| Compound | Symmetry | System | Functional | Result |
|---|---|---|---|---|
| Cs4CdSc2Cl12 | R-3m | +3.38% shear strain between [11-20] and [1-100] | r2SCAN meta-GGA | E_strained − E_unstrained 1.392 meV atom⁻¹; shearing stress 0.441 GPa |
| CaGaSn | P63/mmc | - | DFT (PBEsol) | theoretical E_gap 0.00 eV |
| Hf₃Zr₃VBi₂ | P6̄2m | - | PET-OMat-S (machine-learned potential) | lowest zone-center optical phonon frequency (negative if imaginary) 57.88 cm^-1 |
| BiTlSeTe | P-6m2 | - | HSE06 hybrid DFT | theoretical E_gap 1.03 eV |
| Nb2MoIr3Co6 | Pmmm | +2.4% biaxial strain in the (001) plane, other dimensions held | DFT (PBEsol) | D(E) averaged from about 0.4 eV below to about 0.4 eV above E_F 0.896 states/eV per atom; spin polarisation near the Fermi level -7.19 %; max. atomic spin moment m_s 0.425 μB; E_strained − E_unstrained 27.68 meV atom⁻¹; average in-plane stress (σ_xx + σ_yy)/2 (tensile > 0) 13.78 GPa |
| NbCu₃Al | Cmcm | uniaxially strained by +1.5% along [001] | HSE12 | theoretical E_gap 0.00 eV |
| Li₄Cu₃ | I4/mmm | - | r2SCAN meta-GGA | D(E) averaged from about 0.2 eV below to about 0.2 eV above E_F 0.343 states/eV per atom |
| CaLa₂TiO₆ | R3̄ | - | HSE06 hybrid DFT | theoretical lowest direct band-gap energy E_dir 5.075 eV; median energy of optical excitations 9.667 eV |
| Ca₂RhZnO₆ | C2/m | under an applied pressure of 5 GPa | LAK | max. atomic spin moment m_s 1.454 μB |
| ZrFeSb | P6₃mc | - | optB88-vdW | magnetization M 0.31 Bohr magnetons per atom |
| TiSn2PtTe8 | Cm | - | r²SCAN+rVV10 | D_calc 7.090 g/cm³; nearest-neighbor distance averaged over all atoms 2.780 Å; a-axis length 25.07 Å; lattice constant b 4.024 Å; length of lattice vector c 7.219 Å; conventional-cell β 105.0 degrees |
| CaPtGa6 | P4/mmm | - | PET-OMAD-S (machine-learned potential) | bulk modulus 72 GPa |